Simulation summary

| crystal | case | theory | remark | result |
|---|---|---|---|---|
| interstitial O in loosely packed, low-density amorphous InGaZnO<sub>4</sub> (5.53 g/cm³) | site hosting a peroxide anion at net defect charge 0, cation–O distances 1.87 Å (Ga) and 1.95 Å (Zn) for one atom, 1.96 and 2.19 Å (both Zn) for the other | HSE06 | a learned potential made the glass; not checked against measurements, and a related check on crystals missed; a single hole may be bound too weakly; one site in one model | transition level below conduction band (-1/-2) 1.61 eV; transition level above valence band (-1/-2) 1.00 eV |
| N on O's site in amorphous Ga-Zn oxide (Ga:Zn = 1:1) | at an O site originally bonded to Ga at 1.85 Å, Ga at 1.89 Å, Zn at 1.97 Å | HSE06 | a learned potential made the glass; not checked against measurements, and a related check on crystals missed; a single hole may be bound too weakly; one site in one model | transition level below conduction band (+1/0) 1.70 eV; transition level above valence band (+1/0) 1.13 eV |